Simulation summary

r²SCAN+U predicts that orthorhombic InNiFrF₆ (space group Imma) has a splitting between the top valence band and the next same-spin band of 0.06 eV.